Computed values

With MS-B86bl, we obtain for Pb2TeBrCl (C2/m) (remark: doubtful: it includes the strain energy of another functional's geometry) a formation energy of -0.68 eV per atom.
With HSE06 hybrid DFT, we obtain for RuMoVTa (P4mm) (+0.5% biaxial strain in the (100) plane) a lowest optical phonon at the zone centre (negative if imaginary) of 133.7 cm⁻¹.
Calculations on Zn2Mg2S3Te (Amm2) (at 3 GPa) with HSE06 hybrid DFT yield a lowest optical phonon at the zone centre (negative if imaginary) of 48.44 cm⁻¹.
Calculations on Na5RbP2 (P3m1) with PET-OMat-S (machine-learned potential) yield a bulk modulus of 16 GPa.
Calculations on NiZn (R-3m) with optB86b-vdW yield a density of states within about 0.2 eV of the Fermi level of 0.711 states/eV per atom.
Calculations on K2Sn2PSb (P3m1) (on the lattice of Rb2Sn2PSb) with r2SCAN meta-GGA (remark: without LO-TO splitting) yield a highest zone-center phonon of 264 cm⁻¹.
With SOGGA, we obtain for Cu2AgSn2 (P-3m1) a formation energy of 0.00 eV per atom.
Calculations on Cu2AgC3N3S3 (Cm) with HSE06 hybrid DFT yield a density of 2.885 g/cm³, a mean distance to the nearest neighbour of 1.500 Å, a lattice constant a of 6.996 Å, a lattice constant b of 12.10 Å, a lattice constant c of 5.997 Å and a β of the conventional cell of 111.9 °.
Calculations on Sb4Se4BrCl3 (P3m1) with HSE06+D3 yield a density of 4.707 g/cm³, a mean distance to the nearest neighbour of 2.783 Å, a lattice constant a of 7.975 Å, a lattice constant c of 6.335 Å, a mean distance from Cl to its 3 nearest neighbours of 2.857 Å and a mean distance from Br to its 3 nearest neighbours of 2.998 Å.
Calculations on MoLuO4Br (P-1) (+1.6% uniaxial strain along [001]) with PET-OMAD-S (machine-learned potential) (remark: without LO-TO splitting) yield a highest zone-center phonon of 913 cm⁻¹.
Calculations on AlB3N4 (P-4m2) with HSE06 hybrid DFT yield a theoretical smallest direct gap of 4.913 eV.
Calculations on AlHg3La (I4mm) (+1% biaxial strain in the (001) plane, other dimensions held) with HSE06 hybrid DFT yield a density of states within about 0.2 eV of the Fermi level of 0.341 states/eV per atom.
Calculations on Co5Cu (P-62m) with optB88-vdW yield a density of states within about 0.2 eV of the Fermi level of 0.789 states/eV per atom, a spin polarisation near the Fermi level of -61.48 % and a largest spin moment on one atom of 1.598 μB.
Calculations on Sc2N (P-3m1) (on the lattice of Sc2O) with r2SCAN meta-GGA yield a lowest optical phonon at the zone centre (negative if imaginary) of 215.9 cm⁻¹.
Calculations on ZrHfGe2O8 (Cmmm) with r2SCAN meta-GGA yield a hole mass (harmonic mean over directions) of 1.719 m_e.
With PBEsol on HSE06 bands with spin–orbit coupling, we obtain for gallium monophosphide (P4_2/mnm) (remark: doubtful) a hole mobility at 300 K (along c) of 127.7 cm²/(V s). Experimentally, GaP (sphalerite, F-43m) has a hole mobility of 150 cm²/(V s) (293 K).
With v2-sregTM, we obtain for defect chalcopyrite manganese selenogallate (-3.6% biaxial strain in the (001) plane, other dimensions held) a magnetic moment of 0.71 μB per atom.
With r2SCAN meta-GGA, we obtain for Si5C (I-4m2) (at 5 GPa) a volume of 15.8 Å³ per atom.
Calculations on Ti4Bi2Sb5As (Amm2) with r²SCAN+D3(BJ)-ATM yield a density of states within about 0.4 eV of the Fermi level of 0.382 states/eV per atom.
With M05-2X, we obtain for Cu2In2S3Te (C2) a theoretical band gap of 3.58 eV.
With r2SCAN meta-GGA, we obtain for AlNi2 (I4/mmm) a lowest optical phonon at the zone centre (negative if imaginary) of 205.1 cm⁻¹.
With PET-OMat-S (machine-learned potential), we obtain for Sn2AgPd2 (P3m1) a shear modulus (Hill average) of 25.76 GPa, a Young's modulus (Hill average) of 70.95 GPa, an elastic constant C11 of 134.9 GPa, an elastic constant C12 of 86.34 GPa, an elastic constant C13 of 70.26 GPa and an elastic constant C33 of 143.5 GPa.
With r²SCAN+rVV10, we obtain for nickel orthogermanate (Fd-3m) (+2% biaxial strain in the (001) plane) a magnetic moment of 0.57 μB per atom.
With DFT-LDA, we obtain for indium monoarsenide (P4/nmm) (remark: doubtful) a density of states within about 0.2 eV of the Fermi level of 0.194 states/eV per atom and a mean Fermi velocity of 5.194 10⁵ m/s.